Simulation summary

crystal; symmetry; case; method; remark; result
La₂PdIrMg₄; Amm2; lattice parameters set to La₂PdIrIn₄ values; HSE12+SOC; -; theoretical E_gap 0.00 eV
chalcopyrite CuBSe₂; I4̄2d; -1.5% (100) biaxial strain; DFT (LDA); -; volume 16.0 Å³ per atom
ZnIn₃PTe₄; P1; -; HSEsol; -; theoretical direct gap E_g,dir 1.458 eV
ScTiV₂P₂; I4mm; lattice parameters set to ScZrV₂P₂ values; OFR2; -; DOS within ~0.2 eV of E_F 0.417 states/eV per atom
CdFeSn; P4/nmm; -; r2SCAN+rVV10; -; volume 19.8 Å³ per atom
MgZnGa; F4̄3m; -; RPA@r2SCAN; -; formation enthalpy -0.04 eV per atom
BaPdSiGe₂; I4mm; (100) plane strained biaxially by +3%, remaining dimensions unchanged; DFT-PBEsol; -; "DOS within ~0.2 eV of E_F 0.397 states/eV per atom; energy relative to the unstrained structure 20.30 meV atom⁻¹; mean in-plane stress (negative in compression) 4.859 GPa"
KInCl₃; R3; -; MACE-MPA-0 (machine-learned potential); -; "arithmetic mean of the Voigt and Reuss shear moduli 5.83 GPa; isotropic Young's modulus in the Voigt–Reuss–Hill (VRH) scheme 15.56 GPa; elastic constant C11 26.94 GPa; elastic constant C12 14.95 GPa; elastic constant C13 12.58 GPa; elastic constant C33 15.29 GPa"
PdGeS2Se; C2/m; -; r2SCAN+rVV10; -; average distance from Pd to its 4 nearest neighbors 2.392 Å
Zr₂AgAuZn₂; P6̄m2; -; HISS; -; bulk modulus B_0 118 GPa
CaYB4; P6/mmm; -; DFT-HSE06; -; theoretical E_gap 0.00 eV
ordered Cd₀.₇₅Zn₀.₂₅Se₀.₅Te₀.₅; P3m1; -; DFT-PBEsol; doubtful: the gap is so narrow that the bands may be inverted; harmonic average of the effective mass of holes over crystal directions 0.146 m_0